Calculated properties

- rhombohedral Al5AsSb4 [R3m]: PBEsol electron effective mass 0.11 m_e
- cubic ITl [F-43m]: r2SCAN electron effective mass 0.66 m_e